When rocksalt CaSe (Fm-3m, #225) (temperature: 300, carriers: holes, doping: 19) is calculated with DFT (r2SCAN), the ratio of the best axis's peak power factor with holes at 300 K by AMSET to the worst axis's at that doping is 1.0, the peak figure of merit with holes at 300 K for an assumed lattice is 0.29, the holes' deformation potential is 1.4 eV and the electronic permittivity, as AMSET was given it is 5.1.